{"formula": "Tl2Ba(SeO3)2", "sg": "R-3m", "xc": "r²SCAN+rVV10 shifted to the HSE06 gap", "direct absorption edge (α = 1 μm⁻¹) [eV]": 4.86, "calculated absorption edge offset above Eg [eV]": 0.21, "direct absorption edge (α = 10 μm⁻¹) [eV]": 5.39, "direct contribution to the absorption coefficient at 589 nm [per μm]": 0.00, "ideal solar cell efficiency η (thickness L = 0.5 μm, direct absorption) [%]": 0.0}
{"formula": "brucite-type Ni(OH)₂", "xc": "r²SCAN+U+rVV10 shifted to the HSE06 gap", "direct absorption edge (α = 1 μm⁻¹) [eV]": 5.41, "calculated absorption edge offset above Eg [eV]": 0.54, "direct absorption edge (α = 10 μm⁻¹) [eV]": 6.26, "direct contribution to the absorption coefficient at 589 nm [per μm]": 0.00, "ideal solar cell efficiency η (thickness L = 0.5 μm, direct absorption) [%]": 0.0}
{"formula": "Cr3H9S2O15", "sg": "P1", "xc": "r²SCAN+U+rVV10 shifted to the HSE06 gap", "direct absorption edge (α = 1 μm⁻¹) [eV]": 5.24, "calculated absorption edge offset above Eg [eV]": 0.39, "direct absorption edge (α = 10 μm⁻¹) [eV]": 6.14, "direct contribution to the absorption coefficient at 589 nm [per μm]": 0.00, "ideal solar cell efficiency η (thickness L = 0.5 μm, direct absorption) [%]": 0.0}
{"formula": "Cr4V2O9", "sg": "P-3c1", "xc": "r²SCAN+U shifted to the HSE06 gap", "direct absorption edge (α = 1 μm⁻¹) [eV]": 2.96, "calculated absorption edge offset above Eg [eV]": 0.06, "direct absorption edge (α = 10 μm⁻¹) [eV]": 3.89, "direct contribution to the absorption coefficient at 589 nm [per μm]": 0.00, "ideal solar cell efficiency η (thickness L = 0.5 μm, direct absorption) [%]": 2.6}
{"formula": "NaTlBeCl₄", "sg": "#11", "xc": "r²SCAN+rVV10 shifted to the HSE06 gap", "direct absorption edge (α = 1 μm⁻¹) [eV]": 5.88, "calculated absorption edge offset above Eg [eV]": 0.47, "direct absorption edge (α = 10 μm⁻¹) [eV]": 6.03, "direct contribution to the absorption coefficient at 589 nm [per μm]": 0.00, "ideal solar cell efficiency η (thickness L = 0.5 μm, direct absorption) [%]": 0.0}
{"formula": "Ra3Cr2H12", "sg": "P-3m1", "xc": "r²SCAN shifted to the HSE06 gap", "direct absorption edge (α = 1 μm⁻¹) [eV]": 4.61, "calculated absorption edge offset above Eg [eV]": 0.15, "direct absorption edge (α = 10 μm⁻¹) [eV]": 5.26, "direct contribution to the absorption coefficient at 589 nm [per μm]": 0.00, "ideal solar cell efficiency η (thickness L = 0.5 μm, direct absorption) [%]": 0.0}
{"formula": "K₂Sb₄O₁₁", "sg": "#12", "xc": "r²SCAN shifted to the HSE06 gap", "direct absorption edge (α = 1 μm⁻¹) [eV]": 4.39, "calculated absorption edge offset above Eg [eV]": 0.50, "direct absorption edge (α = 10 μm⁻¹) [eV]": 5.12, "direct contribution to the absorption coefficient at 589 nm [per μm]": 0.00, "ideal solar cell efficiency η (thickness L = 0.5 μm, direct absorption) [%]": 0.0}
{"formula": "CsLi₂Cl₃", "sg": "#60", "xc": "r²SCAN+rVV10 shifted to the HSE06 gap", "direct absorption edge (α = 1 μm⁻¹) [eV]": 6.99, "calculated absorption edge offset above Eg [eV]": 0.09, "direct absorption edge (α = 10 μm⁻¹) [eV]": 7.82, "direct contribution to the absorption coefficient at 589 nm [per μm]": 0.00, "ideal solar cell efficiency η (thickness L = 0.5 μm, direct absorption) [%]": 0.0}
{"formula": "TlCaPS₄", "sg": "#11", "xc": "r²SCAN+rVV10 shifted to the HSE06 gap", "direct absorption edge (α = 1 μm⁻¹) [eV]": 3.60, "direct absorption edge (α = 10 μm⁻¹) [eV]": 4.22, "direct contribution to the absorption coefficient at 589 nm [per μm]": 0.00}
{"formula": "ordered Mg₀.₅Zn₀.₅S", "sg": "#26", "xc": "r²SCAN shifted to the HSE06 gap", "direct absorption edge (α = 1 μm⁻¹) [eV]": 3.91, "calculated absorption edge offset above Eg [eV]": 0.02, "direct absorption edge (α = 10 μm⁻¹) [eV]": 4.99, "direct contribution to the absorption coefficient at 589 nm [per μm]": 0.00, "ideal solar cell efficiency η (thickness L = 0.5 μm, direct absorption) [%]": 0.1}
{"formula": "KTl₄F₅", "sg": "#87", "xc": "r²SCAN shifted to the HSE06 gap", "direct absorption edge (α = 1 μm⁻¹) [eV]": 4.15, "calculated absorption edge offset above Eg [eV]": 0.22, "direct absorption edge (α = 10 μm⁻¹) [eV]": 4.22, "direct contribution to the absorption coefficient at 589 nm [per μm]": 0.00, "ideal solar cell efficiency η (thickness L = 0.5 μm, direct absorption) [%]": 0.0}
{"formula": "C₁₃H₁₃N₃O₆", "sg": "#2", "xc": "r²SCAN+rVV10 shifted to the HSE06 gap", "direct absorption edge (α = 1 μm⁻¹) [eV]": 3.95, "calculated absorption edge offset above Eg [eV]": 0.07, "direct absorption edge (α = 10 μm⁻¹) [eV]": 4.45, "direct contribution to the absorption coefficient at 589 nm [per μm]": 0.00, "ideal solar cell efficiency η (thickness L = 0.5 μm, direct absorption) [%]": 0.0}